DFT results

MgO (magnesium oxide), Au(Mg) center, q = +1, spin state 2S = 2 / r²SCAN / Au displacement from the ideal lattice site: 0.00 angstrom
4H-silicon carbide (P6₃mc), Au(Si) center, 4H phase, h site of the Si sublattice, -1 charge state, spin moment 2 μ_B / r²SCAN / Au displacement from the ideal lattice site: 0.05 angstrom